Calculated properties

Formula & Symmetry & Case & Theory & Workfunction [eV] \\
\hline
monoclinic Zr$_2$Al$_5$Si & P2$_1$/m, monoclinic & (012) face & DFT-r2SCAN & 4.3 \\